{"formula": "TiMoIr4Ag2", "sg": "P-4m2", "xc": "HSE06", "DOS near EF (about ±0.2 eV) [states/eV per atom]": 0.390}
{"formula": "Hf3C2Sb", "sg": "P63/mmc", "xc": "LDA", "atomic volume [Å³/atom]": 15.0}
{"formula": "Ti4MoGeSi2", "sg": "Imm2", "case": "+1.2% biaxial strain in the (001) plane", "xc": "r2SCAN", "a-axis length [angstrom]": 3.724, "cell parameter along the b axis [angstrom]": 4.312, "c lattice constant [angstrom]": 15.16, "mass density [g/cm^3]": 5.677, "average nearest-neighbour interatomic distance [angstrom]": 2.648, "shortest center-to-vertex distance in the Si coordination polyhedron [angstrom]": 2.646}
{"formula": "RbCrVCl6", "sg": "P-31c", "case": "+1% biaxial strain in the (0001) plane", "xc": "HSE06", "max. atomic spin moment ms [μB]": 3.005, "E_strained − E_unstrained [meV/atom]": 0.775, "average in-plane stress (tensile positive) [GPa]": 0.501}
{"formula": "Cd5S5SeZn", "sg": "Cm", "xc": "Stillinger-Weber (force field)", "atomic volume [Å³/atom]": 24.4}
{"formula": "Se2Te4W3", "sg": "P-6m2", "case": "-1% equibiaxial strain in (0001)", "xc": "r2SCAN+rVV10", "a-axis length [angstrom]": 3.423, "c lattice constant [angstrom]": 21.66, "mass density [g/cm^3]": 9.218, "average nearest-neighbour interatomic distance [angstrom]": 2.658, "shortest center-to-vertex distance in the Se coordination polyhedron [angstrom]": 2.560, "largest Se–ligand distance in the first coordination shell [angstrom]": 2.560}
{"formula": "Co4Cu5Ni", "sg": "P3m1", "xc": "MACE-MPA-0 (machine-learned potential)", "bulk modulus B0 [GPa]": 159}
{"formula": "Sc8Au6InSn", "sg": "C2/m", "xc": "r2SCAN", "DOS near EF (about ±0.4 eV) [states/eV per atom]": 0.702}
{"formula": "SrRuO3", "sg": "I4/mcm", "case": "+1.2% biaxial strain in the (100) plane", "xc": "PET-OMat-S (machine-learned potential)", "E_strained − E_unstrained [meV/atom]": 2.748, "average in-plane stress (tensile positive) [GPa]": 2.930}
{"formula": "Nb3Te2", "sg": "I4/mmm", "case": "uniaxial [110] strain of +1.5%", "xc": "r2SCAN+D3(BJ)", "DOS near EF (about ±0.2 eV) [states/eV per atom]": 0.478, "E_strained − E_unstrained [meV/atom]": 3.088, "longitudinal stress in uniaxial tension (+) or compression (−) [GPa]": 3.015}
{"formula": "Ba2BiLi2Sb", "sg": "P-6m2", "case": "shear strain of +4.5% between the [0001] and [11-20] directions", "xc": "LDA", "remark": "doubtful", "electron effective mass m* [m_e]": 0.31}
{"formula": "CdLa2MnO6", "sg": "R3", "case": "R3 site ordering, fraction of unlike pairs = 43%", "xc": "r2SCAN", "atomic volume [Å³/atom]": 13.2}
{"formula": "Co4NiPt", "sg": "P3m1", "xc": "MS-PBEl", "remark": "doubtful: it includes the strain energy of another functional's geometry", "E_form [eV per atom]": 0.00}
{"formula": "GaLa2Te", "sg": "R-3m", "xc": "LDA", "remark": "doubtful: it includes the strain energy of another functional's geometry", "E_form [eV per atom]": -0.95}
{"formula": "GeNb3O6", "sg": "P6322", "xc": "MACE-MPA-0 (machine-learned potential)", "arithmetic mean of the Voigt and Reuss shear moduli [GPa]": 36.81, "Young's modulus (Voigt–Reuss–Hill average) [GPa]": 103.1, "single-crystal elastic constant C11 [GPa]": 348.8, "single-crystal elastic constant C12 [GPa]": 191.1, "single-crystal elastic constant C13 [GPa]": 76.04, "single-crystal elastic constant C33 [GPa]": 244.1}
{"formula": "CaFe2Si2", "sg": "I4/mmm", "case": "uniaxial [001] strain of -2%", "xc": "HSE06", "DOS near EF (about ±0.2 eV) [states/eV per atom]": 0.364, "spin polarization around the Fermi energy [%]": -29.49, "max. atomic spin moment ms [μB]": 1.470}
{"formula": "Ge2IrMn2Sc3Sn", "sg": "Amm2", "xc": "r2SCAN", "theoretical energy band gap [eV]": 0.00}
{"formula": "VB", "sg": "Pnma", "experimental value": "VB (Cmcm): density = 5.62 g/cm³ (X-ray density)", "xc": "PBEsol", "mass density [g/cm^3]": 5.766, "average nearest-neighbour interatomic distance [angstrom]": 1.999, "a-axis length [angstrom]": 5.626, "cell parameter along the b axis [angstrom]": 2.957, "c lattice constant [angstrom]": 4.276, "⟨d⟩ from the V site to its 7 NNs [angstrom]": 2.237}
{"formula": "ordered CsAl0.5Ga0.5C2O6", "sg": "P-1", "xc": "r2SCAN", "median ħω of optical transitions [eV]": 13.18}
{"formula": "CoGaIrV", "sg": "F-43m", "xc": "r2SCAN", "remark": "doubtful: the average over energy may be far from the value at the Fermi level itself, and can even change the other way", "DOS near EF (about ±0.2 eV) [states/eV per atom]": 0.348}
{"formula": "Hf3Zr3VBi2", "sg": "P-62m", "xc": "PET-OMat-S (machine-learned potential)", "E_form [eV per atom]": -0.20}
{"formula": "Mg2SiO4", "sg": "I-42d", "xc": "PBEsol", "remark": "doubtful", "hole conductivity effective mass (directional harmonic mean) [m_e]": 3.185}
{"formula": "ordered PbSe0.75Te0.25", "sg": "Pmmm", "xc": "PBEsol", "total-energy difference E − E(ordered Imm2) [meV/atom]": -4.403}
{"formula": "Mg2GdCu", "sg": "I4/mmm", "xc": "HSE06", "theoretical energy band gap [eV]": 0.00}
{"formula": "BNi2Ru4Ti2", "sg": "I4/mmm", "xc": "BEEF-vdW", "DOS near EF (about ±0.2 eV) [states/eV per atom]": 0.608}
{"formula": "TaMnNi5Rh", "sg": "Pmmm", "case": "-0.8% uniaxial strain along [010]", "xc": "vdW-DF-C09", "magnetization M [μ_B/atom]": 0.53}
{"formula": "Mg2PbSe2SnTe2", "sg": "P3m1", "case": "-2% equibiaxial strain in (0001)", "xc": "HSE06", "photon energy at which the absorption coefficient reaches 10 μm⁻¹ [eV]": 2.687, "R at 589 nm [%]": 27.35, "real refractive index (589 nm)": 3.192, "Im(ñ) at 589 nm": 0.005, "real refractive index (193 nm)": 1.514, "Im(ñ) at 193 nm": 1.685}
{"formula": "Al5HfMn2", "sg": "I4/mmm", "xc": "PBEsol", "E_form [eV per atom]": -0.35}
{"formula": "In3NiPt", "sg": "P2/m", "xc": "r2SCAN", "E_form [eV per atom]": -0.39}
{"formula": "GeMnMoV", "sg": "F-43m", "xc": "LDA", "remark": "not the ground state", "DOS near EF (about ±0.2 eV) [states/eV per atom]": 0.945, "average Fermi velocity [10⁵ m/s]": 2.715, "max. atomic spin moment ms [μB]": 0.011}
{"formula": "antifluorite Rb2O", "sg": "Fm-3m", "xc": "SCAN", "theoretical energy band gap [eV]": 1.78}
{"formula": "molybdenum", "sg": "Fd-3m", "xc": "r2SCAN", "DOS near EF (about ±0.2 eV) [states/eV per atom]": 1.361}